Calculated properties

We ran r2SCAN with spin–orbit coupling on Zn3I2Cl4 (P-4m2) and found that its spin splitting of the valence band is 0.00 meV, its α (VB spin splitting) is 0.12 eV Å and its spin-orbit-induced spin splitting in the conduction band is 0.00 meV.